Compound	Symmetry	measured	Theory	Remark	E_f [eV per atom]
Sn2Zn2SeTe3	Cm	-	PET-MAD-S 1.6 (machine-learned potential)	-	-0.3
C5H10F6N2O4S2	P21/c	-	SevenNet-0+D3(BJ) (machine-learned potential)	-	-0.8
Zr2GeP3	P-4m2	-	GGA-PBEsol	-	-1.0
Ni2Cu4Al9	P-3m1	-	PET-OMat-S (machine-learned potential)	-	-0.3
HfSn2NbS8	C2/m	-	HSE	doubtful: it includes the strain energy of another functional's geometry	-0.8
cadmium(II) sulfide	P3m1	CdS (greenockite, P63mc): formation enthalpy = -0.839 eV/atom (298.15 K)	GGA-PBEsol	-	-0.6
Cu2Ge	P-62m	-	HSE	doubtful: it includes the strain energy of another functional's geometry	0.2
BaAg2GeSSe3	P1	-	r²SCAN	-	-0.9